Computed values

PET-OMat-S (machine-learned potential) predicts that trigonal CuCo2 [P-3m1, No. 164] (remark: without LO-TO splitting) has a highest zone-center phonon of 284 cm⁻¹.

PBE predicts that tetragonal Hf2GeTiO8 [P-42m, No. 111] (remark: doubtful: it includes the strain energy of another functional's geometry) has a formation energy of -3.0 eV per atom.